Computed values

Ge2SiAs (R-3m) was studied in r2SCAN+rVV10, where its volume equals 22.3 Å³ per atom. Within r2SCAN, Cs3Ag (P-6m2) is found to have a net magnetic moment of 0.00 μB per atom.